DFT results

Within r2SCAN, Sr2RhCdN (P4/mmm) (+1% uniaxial strain along [001]) is found to have a mean atomic volume of 23.0 Å^3/atom.
ScBi₃Sb₂Te₉ (P3m1) was studied in HSE06+D3, where its lattice constant a equals 4.296 Å, its c-axis lattice parameter equals 30.98 Å, its ρ equals 6.921 g/cc and its mean distance to the closest neighbouring atom equals 3.016 Å.
Within HSE06, LaPb (Pm3̄m) is found to have a formation enthalpy of -0.63 eV atom⁻¹.
Within HSE06+D3, C₆H₁₁AuCl₂S₃ (P2₁2₁2₁) (uniaxial [001] strain of +1%) is found to have a computed E_g (direct) of 4.708 eV and a hole effective mass m_h* harmonically averaged over directions of 4.861 m₀.
Within MN12-SX, Fe₂Al₉ (P2₁/c) is found to have a N(E) within ~0.4 eV of E_F of 0.310 states/eV per atom.
LiTiPtGa (F4̄3m) was studied in r2SCAN, where its computed E_gap equals 1.31 eV.
ordered TiSi₀.₅Ge₀.₅ (Pmmm) was studied in r2SCAN, where its computed E_gap equals 0.00 eV.
Zr₂MoSi₂ (P4/mbm) was studied in PET-OMAD-S (machine-learned potential), where its wavenumber of the lowest-lying optical phonon at the Brillouin zone centre (negative if imaginary) equals 98.37 cm-1.